Simulation summary

compound & symmetry & functional & net spin moment [μB per atom] \\
\hline
Y5C & C2/m, monoclinic & DFT (r2SCAN) & 0.0 \\